When trigonal Cr₂PdSe₆ in #162 (at p = 2 GPa) is calculated with HSE06, the theoretical energy gap is 0.0 eV. When rhombohedral BaAu₄Sb₂ in #166 (in the SrAu₄Sb₂ lattice) is calculated with HSE06, the theoretical energy gap is 0.0 eV. When CaLaIrZn in Amm2 (-1.5% uniaxial strain along [001]) is calculated with HSE06, the theoretical energy gap is 0.0 eV. We ran HSE06+D3 on C2H10N2O5 in P21212 and found that its theoretical energy gap is 5.1 eV. When Y2CAt2 in P-3m1 (on the lattice of In2CAt2) is calculated with rev-vdW-DF2, the theoretical energy gap is 0.0 eV. When orthorhombic ordered In₀.₇₅Ga₀.₂₅As₀.₅Sb₀.₅ in #25 is calculated with HSE06, the theoretical energy gap is 0.2 eV. When HfZr2TiO8 in I4/mmm is calculated with LAK, the theoretical energy gap is 2.2 eV. We ran mTASK on orthorhombic ordered Mg₀.₅Zn₀.₅GaAlO₄ in #44 (biaxially strained by -0.5% in the (001) plane) and found that its theoretical energy gap is 5.6 eV. When orthorhombic MnFe₅PtCo in #38 (at p = 7.5 GPa) is calculated with PBEsol+DMFT, the theoretical energy gap is 0.0 eV. When HgN6 in P21/c (+1.5% biaxial strain in the (100) plane, other dimensions held) is calculated with HSE06+D3(BJ), the theoretical energy gap is 3.7 eV. We ran HSE06 on orthorhombic Hf₃InC in #63 and found that its theoretical energy gap is 0.0 eV. When antiperovskite Ba₃SnO in #221 (biaxially strained by +3% in the (001) plane) is calculated with GGA-PBEsol, the theoretical energy gap is 0.0 eV. We ran GGA-PBEsol on Zn5S2SeTe2 in C2/m and found that its theoretical energy gap is 0.0 eV. We ran LDA on tetragonal ordered AgCl₀.₅I₀.₂₅Br₀.₂₅ in #82 and found that its theoretical energy gap is 1.2 eV. We ran SCAN on trigonal Hg₅BeS₃Se₃ in #156 and found that its theoretical energy gap is 0.0 eV. When HfZrAsP in P-6m2 is calculated with GGA-PBEsol, the theoretical energy gap is 0.0 eV. When monoclinic ScYSe₃ in #11 (in the ScBiSe₃ lattice) is calculated with HSE12, the theoretical energy gap is 2.1 eV. When orthorhombic Ag₂SiO₃ in #19 (uniaxial [010] strain of +0.8%) is calculated with r2SCANh, the theoretical energy gap is 1.8 eV. We ran GGA-PBEsol on W2RuAg in Pmm2 (at 4 GPa) and found that its theoretical energy gap is 0.0 eV. We ran GGA-PBEsol on triclinic PdInF₆ in #2 and found that its theoretical energy gap is 0.0 eV. We ran GGA-PBEsol on Sr2Au4AgSn3 in P-4m2 (-1% biaxial strain in the (001) plane) and found that its theoretical energy gap is 0.0 eV. We ran vdW-DF-C09 on hexagonal La₃CuZrS₇ in #173 (biaxially strained by -2.4% in the (101̄0) plane) and found that its theoretical energy gap is 1.8 eV. We ran HSE06 on tetragonal BaHgSb₂ in #129 and found that its theoretical energy gap is 0.0 eV. We ran HSE06 on monoclinic CoMnVS₄ in #8 (all spins aligned parallel) and found that its theoretical energy gap is 0.0 eV. When monoclinic Sr₂Ge₃Se₈ in #12 is calculated with r²SCAN (remark: doubtful: the gap is so narrow that the bands may be crossed or inverted), the theoretical energy gap is 0.1 eV. We ran r²SCAN on tetragonal FeCo₂Sn in #123 (biaxially strained by -0.8% in the (001) plane) and found that its theoretical energy gap is 0.0 eV. When monoclinic AgH₄C₂N₃Se₂ in #14 is calculated with HSE06+D3(BJ), the theoretical energy gap is 3.1 eV. We ran HSE06 on tetragonal LiAlO₂ in #122 (I4̄-ordered) and found that its theoretical energy gap is 7.0 eV. When trigonal CaRhO₆Br in #149 (biaxially strained by +1.2% in the (0001) plane) is calculated with HSE06, the theoretical energy gap is 2.5 eV. When trigonal Ti₉Al₃CN₂ in #164 is calculated with r²SCAN, the theoretical energy gap is 0.0 eV. We ran evGW0@r2SCAN on MgBePbSiAs4 in C2 and found that its theoretical energy gap is 0.6 eV. When hexagonal Ag₃Ge in #194 is calculated with GGA-PBEsol, the theoretical energy gap is 0.0 eV.